compound	symmetry	system	method	remark	result
an O dangling bond (backed by one Al) near the interface of amorphous Al2O3 on monolayer MoS2	-	0.9 Å into the amorphous Al2O3 from interface 2, total charge 0, reaction: O-H → bare O + H on a nearby anion	r2SCAN+rVV10	one path at one site in one model; a route with other bond changes is lower; not checked against measurements	forward barrier height 3.65 eV; E_TS − E_FS 0.34 eV
interstitial H near the interface of orthorhombic HfO2(100) on amorphous Al2O3	-	0.2 Å into the amorphous Al2O3 from interface 1, bonded to 1 O at charge +1, bonded to 2 Al at charge -1, Fermi level at the VBM of orthorhombic HfO2, against H2 molecules	DFT-r2SCAN	one site in one model; its depth differs with its charge; not checked against measurements	formation energy for a defect charge of -1 4.07 eV
chlorinated α-Al2O3(0001) surface with 5.1 nm⁻² terminal Cl and 5.1 nm⁻² bridging OH	-	surface Cl atom (bonded to Al, and to Zr of the adsorbate; 0.1 Å below the adsorbate-free surface's top heavy atom) beside the adsorbed product of the step O-H* + Zr(NMe2)4 → O-Zr(NMe2)3* + HNMe2, coverage 0.73 per nm²	PBEsol ΔSCF on r2SCAN+rVV10 geometries	its lab check passed, but had no case like this; the product may have lower forms	binding energy E_b of the chlorine 2p3/2 level with respect to the vacuum level of the surface without adsorbates (calibrated to one measured line) 206.69 eV
gaseous aluminium monochloride (AlCl)	-	Cl atom (bonded to Al), isolated molecule	CCSD(T) with a fixed core hole on r2SCAN+rVV10 geometries	its lab check passed, but lacked some of these elements	Cl 2p3/2 XPS chemical shift referenced to the Cl atom bonded to H in the free HCl molecule -1.95 eV
In-Ga-Zn oxide (amorphous, 1:3:6 metal atomic ratio)	-	Zn atom (bonded to 4 O; to 3 O without the defect; 2.73 Å from the defect) at interstitial H (charge -1; as a hydroxyl; nearest metals Ga at 2.3 Å, Zn at 2.3 Å, Zn at 2.6 Å, Zn at 2.7 Å and Zn at 2.8 Å)	HSE06 on r2SCAN geometries	such values missed their lab check; a learned potential made the glass; metals trap two of the electrons, and in HSE06 such forms are almost never as stable as charge +1	electric quadrupole interaction constant C_Q(⁶⁷Zn) -32.5 MHz
In-Ga-Zn oxide (amorphous, 3:2:1 metal atomic ratio)	-	Ga atom (bonded to 4 O; 3.34 Å from the defect) at an O vacancy with one H 6.8 Å away (charge +1; as H on metal; the missing O was bonded to 2 In, 1 Ga and 1 Zn; the metals nearest to the vacant site are Zn at 1.9 Å, In at 1.9 Å, Ga at 2.3 Å, In at 2.5 Å and In at 3.4 Å)	LAK on r2SCAN geometries	such values missed their lab check; a learned potential made the glass; includes a lasting rearrangement of the glass	C_Q (e²qQ/h) of ⁷¹Ga 18.8 MHz
ZnO (zinc oxide)	-	Pb_{Zn} center, charge +1, spin 1/2, about C3v symmetry, nucleus: Zn with 4 O at 1.94 to 2.00 Å, 3.34 Å from the atom with the most spin, mean of 6 alike	DD-PBE0 on HSE06 geometries	the isotropic part lacks core polarization	⁶⁷Zn Fermi contact parameter a -1.41 MHz; ⁶⁷Zn dipolar hyperfine coupling T (A∥ = a_iso + 2T) 0.24 MHz
isolated Pt(ads) on biaxially strained Ta(110) (ε = −1.5%, compressive)	-	-	transition-state theory on RPBE with r2SCAN+rVV10's prefactor	not checked against measurements	jump rate per path along the easiest diffusion direction at 25 °C 87 s⁻¹; jump rate per path along the easiest diffusion direction at 100 °C 9400 s⁻¹; jump rate per path along the easiest diffusion direction at 250 °C 1.9e+06 s⁻¹; jump rate per path along the easiest diffusion direction at 400 °C 3.7e+07 s⁻¹
V2N (vanadium nitride)	P-31m, No. 162	rhenium impurity atoms dissolved, rich limits set by the pure elements or spontaneous vacancies, ignoring other compounds	optB86b-vdW on r2SCAN geometries	the same calculation in r2SCAN missed its lab check	activation energy for V-vacancy-mediated diffusion at equilibrium under V-rich conditions, referenced to the most stable site 5.78 eV; activation energy for V-vacancy-mediated diffusion at equilibrium under N-rich conditions, referenced to the most stable site 4.13 eV
perovskite CaTiO3 with 1 Zn for Ti and 2 Nb for Ti in 8 formula units	-	lowest arrangement found, stress-free, space group P1, pseudocubic axes a ≤ b ≤ c, single domain at 0 K and fixed strain	DFT-PBEsol	the same calculation in r2SCAN+rVV10 missed its lab check; the cell is polar, so this may be a frozen ferroelectric's response; r2SCAN+rVV10 overestimates undoped CaTiO3's permittivity	minimum principal static relative permittivity 117; second-largest principal static dielectric constant 161; static relative permittivity ε_r (maximum principal value) 237
CCHCC(O)CH2CH2CC(a) → CH2C(O)CCHC(a) + CH2CC(a) on the iridium (100) surface	-	-	harmonic transition-state theory on RPBE//rev-vdW-DF2	-	log10(k_f/s⁻¹) at 200 °C 0.6; log10(k_f/s⁻¹) at 300 °C 3.0; log10(k_f/s⁻¹) at 400 °C 4.7; log10 of the site-normalized backward rate constant in s⁻¹ at unit coverages, 300 °C 1.1
2H-MoS2	-	O_{S} center, 2H polytype, at the measured lattice, charge 0, C3v symmetry, local vibrational mode: the 3rd highest of 3, mostly of atoms other than the defect's O, in a phonon gap	DFT-r2SCAN	-	largest single-atom fractional contribution to the mode kinetic energy among the 3 Mo neighbors 2.06 Å away from the O of the defect 0.20; kinetic energy fraction of the mode localized on the 2nd largest contributor of the 3 Mo neighbors at 2.06 Å from the defect O 0.19; fraction of the mode's kinetic energy on a Mo atom 2.06 Å from the defect's O atom (3rd largest fraction among 3 such atoms) 0.16
PtAl2	Fm-3m	free-standing 0.79 nm thick (100) film, 5 atomic layers, both faces Al-terminated, 300 K, current along [001]	DFT-r2SCAN	not checked against measurements	ballistic-limit G/W (chemical potential shift Δμ = -0.2 eV) 7.86 G₀/nm; ballistic-limit G/W (chemical potential shift Δμ = -0.1 eV) 7.98 G₀/nm; ballistic-limit G/W (chemical potential shift Δμ = +0.1 eV) 8.30 G₀/nm; ballistic-limit G/W (chemical potential shift Δμ = +0.2 eV) 8.01 G₀/nm
Ru(0001) with a (2×2) O adlayer at quarter-monolayer coverage in hcp hollows	-	band of the rock of CH3 bonded to Ru (the higher in wavenumber of 2 such; one mode per cell) at the reacting site after the step InMe3 → InMe2* + Me*, 1.0 nm² cell	r2SCAN+rVV10	not checked against measurements; the product may have lower forms	per-cell infrared absorption intensity for light polarized normal to the surface 0.0 km/mol
HfH2F2···SiH3F product complex formed by gas-phase ligand exchange between HfHF3 and SiH4	-	singlet	PBE0-D3(BJ)//ωB97X-D3(BJ)	not checked against measurements	H_rel (298 K, separated reactants as zero) 73.7 kJ mol⁻¹
Ga2O3 with an amorphous structure	-	Ga atom (bonded to 6 O; to 5 O without the defect; 3.98 Å from the defect) at an O vacancy with one H 2.3 Å away (charge -1; as H on metal; the missing O was bonded to 3 Ga; the metals nearest to the vacant site are Ga at 1.0 Å, Ga at 1.7 Å, Ga at 3.0 Å, Ga at 3.5 Å and Ga at 3.6 Å)	DFT-r2SCAN	not checked against measurements; a learned potential made the glass; metals trap two of the electrons; includes a lasting rearrangement of the glass; without the cell's charged background, about 0.2 eV higher per unit of positive charge; with the core hole its sign may differ	Ga 1s binding energy shift without final-state effects, relative to the Ga average in the defect-free film -0.99 eV; initial-state ΔBE(Ga 1s) vs. the same atom without the defect -0.79 eV